First-principles data

Formula; Symmetry; System; Method; Remark; Principal ²⁹Si hyperfine value (smallest in size) [MHz]; Principal ²⁹Si hyperfine value (middle in size) [MHz]; Principal ²⁹Si hyperfine value (largest in size) [MHz]
beta-Si3N4; P63/m; interstitial Ti, charge 0, spin 1, about Ci symmetry, nucleus: Si with 4 N at 1.74 to 1.76 Å, 2.71 Å from the atom with the most spin, mean of 2 alike; HSE06 hybrid DFT; "this charge is never the stable one; the isotropic part lacks core polarization"; 10.1; 10.5; 13.6
c-Si; -; Au_{Si}-N_{Si}, charge -1, spin 1/2, about Cs symmetry, nucleus: Si with 4 Si at 2.35 to 2.37 Å, 3.78 Å from the atom with the most spin, mean of 2 alike; HSE06 hybrid DFT; the isotropic part lacks core polarization; -21.7; -23.4; -34.2